| crystal | space group | system | method | remark | result |
|---|---|---|---|---|---|
| orthorhombic ordered Hf$_{0.5}$Zr$_{0.5}$O$_2$ | Cmmm, orthorhombic | Hf-site Zn, with the pure elements as reservoirs | r²SCAN with HSE06 band edges | not checked against measurements | formation energy (E$_F$ = E$_g$/2) 7.26 eV; favoured charge state with the Fermi energy at the middle of the band gap -2 e |
| monoclinic ordered In$_{0.125}$Al$_{0.875}$N | Cm, monoclinic | Al-site Ru, an ordered alloy, on the 4b site with 4 N neighbours at a mean 1.90 Å, with the pure elements as reservoirs | rev-vdW-DF2 with HSE06 band edges | not checked against measurements | formation energy (E$_F$ = E$_g$/2) 6.21 eV; favoured charge state with the Fermi energy at the middle of the band gap 1 e |
| ferroelectric LiNbO3 | R3c | Sb on Li's site, with the pure elements as reservoirs | HSE06 | not checked against measurements | formation energy (E$_F$ = E$_g$/2) 1.01 eV; favoured charge state with the Fermi energy at the middle of the band gap 4 e; formation energy in the +4 charge state with the Fermi level at the valence band maximum -9.45 eV; formation energy in the +2 charge state with the Fermi level at the valence band maximum -2.60 eV |
| rutile TiO$_2$ | P4$_2$/mnm, tetragonal | interstitial As atom, with the pure elements as reservoirs | HSE06 | a lower state may be missing; an unsure finite-size correction; not checked against measurements | formation energy (E$_F$ = E$_g$/2) -2.06 eV; favoured charge state with the Fermi energy at the middle of the band gap 5 e; formation energy in the +5 charge state with the Fermi level at the valence band maximum -10.58 eV |
| Ge4Se3S | P-1 | interstitial As, an ordered alloy, in the growth that favours it most, with chemical potentials relative to the elements of -0.16 eV for As | r²SCAN+rVV10 with HSE06 band edges | a lower state may be missing; not checked against measurements | formation energy (E$_F$ = E$_g$/2) 1.49 eV |
| Al$_5$Y$_3$O$_{12}$ garnet | - | Y-site B, with the pure elements as reservoirs | r²SCAN with HSE06 band edges | not checked against measurements | formation energy (E$_F$ = E$_g$/2) 6.95 eV; favoured charge state with the Fermi energy at the middle of the band gap 0.00 e |
| 3C-SiC | F-43m | Ir on Si's site, with the pure elements as reservoirs | r²SCAN with HSE06 band edges | not checked against measurements | formation energy (E$_F$ = E$_g$/2) 3.83 eV; favoured charge state with the Fermi energy at the middle of the band gap 1 e |
| zinc-blende GeSi | F-43m | Bi on Ge's site, with the pure elements as reservoirs | HSE06 | not checked against measurements | formation energy (E$_F$ = E$_g$/2) 1.50 eV; favoured charge state with the Fermi energy at the middle of the band gap 1 e; formation energy in the +1 charge state with the Fermi level at the valence band maximum 0.95 eV |
| monoclinic ordered Ga$_{0.125}$Al$_{0.875}$N | Cm, monoclinic | Al-site Mo, an ordered alloy, on the 4b site with 4 N neighbours at a mean 1.89 Å, with the pure elements as reservoirs | HSE06 | a hybrid suits this metal reservoir poorly; not checked against measurements | formation energy (E$_F$ = E$_g$/2) 4.46 eV; favoured charge state with the Fermi energy at the middle of the band gap 1 e; formation energy in the +3 charge state with the Fermi level at the valence band maximum -0.71 eV; formation energy in the +2 charge state with the Fermi level at the valence band maximum 0.26 eV; formation energy in the +1 charge state with the Fermi level at the valence band maximum 1.84 eV; formation energy in the 0 charge state with the Fermi level at the valence band maximum 5.53 eV |
| ferroelectric TaLiO$_3$ | R3c, rhombohedral | interstitial N atom, with the pure elements as reservoirs | r²SCAN with HSE06 band edges | a lower state may be missing; not checked against measurements | formation energy (E$_F$ = E$_g$/2) 4.42 eV; favoured charge state with the Fermi energy at the middle of the band gap 0.00 e |
| monoclinic HfO2 | P21/c | Mo on Hf's site, with the pure elements as reservoirs | r²SCAN with HSE06 band edges | not checked against measurements | formation energy (E$_F$ = E$_g$/2) 5.81 eV; favoured charge state with the Fermi energy at the middle of the band gap 0.00 e |
| cubic Y$_2$O$_3$ | - | interstitial Ta atom, with the pure elements as reservoirs | rev-vdW-DF2 with HSE06 band edges | a lower state may be missing; an unsure finite-size correction; not checked against measurements | formation energy (E$_F$ = E$_g$/2) 3.18 eV; favoured charge state with the Fermi energy at the middle of the band gap 4 e |
| In3AlAs4 | P-43m | Ti on Al's site, an ordered alloy, with the pure elements as reservoirs | rev-vdW-DF2 with HSE06 band edges | not checked against measurements | formation energy (E$_F$ = E$_g$/2) 0.43 eV; favoured charge state with the Fermi energy at the middle of the band gap 1 e |
| bixbyite In$_2$O$_3$ | - | interstitial Al atom, with the pure elements as reservoirs | HSE06 | a lower state may be missing; not checked against measurements | formation energy (E$_F$ = E$_g$/2) -4.76 eV; favoured charge state with the Fermi energy at the middle of the band gap 3 e; formation energy in the +3 charge state with the Fermi level at the valence band maximum -8.67 eV |
| zinc selenide (ZnSe) | - | Zn-site Li, with the pure elements as reservoirs | r²SCAN with HSE06 band edges | not checked against measurements | formation energy (E$_F$ = E$_g$/2) -0.45 eV; favoured charge state with the Fermi energy at the middle of the band gap -1 e |
| α-Al$_2$O$_3$ | - | Al-site C, with the pure elements as reservoirs | r²SCAN with HSE06 band edges | not checked against measurements | formation energy (E$_F$ = E$_g$/2) 9.29 eV; favoured charge state with the Fermi energy at the middle of the band gap 1 e |
| alpha-AlF$_3$ | - | Al-site Ta, with the pure elements as reservoirs | HSE06 | a hybrid suits this metal reservoir poorly; not checked against measurements | formation energy (E$_F$ = E$_g$/2) 3.62 eV; favoured charge state with the Fermi energy at the middle of the band gap 1 e; formation energy in the +2 charge state with the Fermi level at the valence band maximum -6.39 eV; formation energy in the +1 charge state with the Fermi level at the valence band maximum -1.65 eV; formation energy in the 0 charge state with the Fermi level at the valence band maximum 5.34 eV; formation energy in the -1 charge state with the Fermi level at the valence band maximum 14.65 eV |
| wurtzite GaN | P63mc | interstitial Ag, with the pure elements as reservoirs | rev-vdW-DF2 with HSE06 band edges | a lower state may be missing; not checked against measurements | formation energy (E$_F$ = E$_g$/2) 6.65 eV; favoured charge state with the Fermi energy at the middle of the band gap 1 e |
| beta-Si$_3$N$_4$ | P6$_3$/m, hexagonal | interstitial K atom, with the pure elements as reservoirs | HSE06 | a lower state may be missing; not checked against measurements | formation energy (E$_F$ = E$_g$/2) 1.75 eV; favoured charge state with the Fermi energy at the middle of the band gap 1 e; formation energy in the +1 charge state with the Fermi level at the valence band maximum -1.14 eV |
| tetragonal TiPbO$_3$ | - | Pb-site Zr, with the pure elements as reservoirs | rev-vdW-DF2 with HSE06 band edges | not checked against measurements | formation energy (E$_F$ = E$_g$/2) -4.96 eV; favoured charge state with the Fermi energy at the middle of the band gap 2 e |
| cubic TiSrO$_3$ | - | Sr-site W, with the pure elements as reservoirs | rev-vdW-DF2 with HSE06 band edges | not checked against measurements | formation energy (E$_F$ = E$_g$/2) 1.78 eV; favoured charge state with the Fermi energy at the middle of the band gap 4 e |
| gallium antimonide (GaSb) | - | Ga-site Cu, with the pure elements as reservoirs | r²SCAN+rVV10 with HSE06 band edges | an unsure finite-size correction; not checked against measurements | formation energy (E$_F$ = E$_g$/2) 1.10 eV; favoured charge state with the Fermi energy at the middle of the band gap -2 e |
| rhombohedral GeTe | - | interstitial Ni atom, with the pure elements as reservoirs | r²SCAN+rVV10 with HSE06 band edges | a lower state may be missing; not checked against measurements | formation energy (E$_F$ = E$_g$/2) 0.69 eV; favoured charge state with the Fermi energy at the middle of the band gap 0.00 e |
| cubic CaF$_2$ | - | F-site O, with the pure elements as reservoirs | r²SCAN with HSE06 band edges | not checked against measurements | formation energy (E$_F$ = E$_g$/2) 3.76 eV; favoured charge state with the Fermi energy at the middle of the band gap -1 e |
| orthorhombic GeSe | - | Se-site S, with the pure elements as reservoirs | HSE06 | not checked against measurements | formation energy (E$_F$ = E$_g$/2) -0.05 eV; favoured charge state with the Fermi energy at the middle of the band gap 0.00 e; formation energy in the 0 charge state with the Fermi level at the valence band maximum -0.05 eV |
| tetragonal ordered Ge$_{0.25}$Si$_{0.75}$ | P$\bar{4}$m2, tetragonal | interstitial O atom, an ordered alloy, with the pure elements as reservoirs | HSE06 | a lower state may be missing; not checked against measurements | formation energy (E$_F$ = E$_g$/2) -2.66 eV; favoured charge state with the Fermi energy at the middle of the band gap 0.00 e; formation energy in the 0 charge state with the Fermi level at the valence band maximum -2.66 eV |
| CuAu-ordered Ga$_{0.5}$Al$_{0.5}$As | P$\bar{4}$m2, tetragonal | Ga-site Cd, an ordered alloy, with the pure elements as reservoirs | HSE06 | not checked against measurements | formation energy (E$_F$ = E$_g$/2) 0.89 eV; favoured charge state with the Fermi energy at the middle of the band gap -1 e; formation energy in the 0 charge state with the Fermi level at the valence band maximum 1.53 eV; formation energy in the -1 charge state with the Fermi level at the valence band maximum 1.81 eV |
| GeAsSe | Pnna | Si on Se's site, with the pure elements as reservoirs | rev-vdW-DF2 with HSE06 band edges | not checked against measurements | formation energy (E$_F$ = E$_g$/2) 1.97 eV; favoured charge state with the Fermi energy at the middle of the band gap 0.00 e |
| gallium phosphide (GaP) | - | Ga-site Ta, with the pure elements as reservoirs | rev-vdW-DF2 with HSE06 band edges | not checked against measurements | formation energy (E$_F$ = E$_g$/2) 2.22 eV; favoured charge state with the Fermi energy at the middle of the band gap 0.00 e |
| zinc-blende AlP | F-43m | W on Al's site, with the pure elements as reservoirs | r²SCAN with HSE06 band edges | not checked against measurements | formation energy (E$_F$ = E$_g$/2) 3.31 eV; favoured charge state with the Fermi energy at the middle of the band gap 1 e |
| wurtzite CdS | - | S-site O, with the pure elements as reservoirs | HSE06 | not checked against measurements | formation energy (E$_F$ = E$_g$/2) -0.20 eV; favoured charge state with the Fermi energy at the middle of the band gap 0.00 e; formation energy in the 0 charge state with the Fermi level at the valence band maximum -0.20 eV |
| c-BN | - | interstitial C atom, with the pure elements as reservoirs | rev-vdW-DF2 with HSE06 band edges | a lower state may be missing; not checked against measurements | formation energy (E$_F$ = E$_g$/2) 10.54 eV; favoured charge state with the Fermi energy at the middle of the band gap 0.00 e |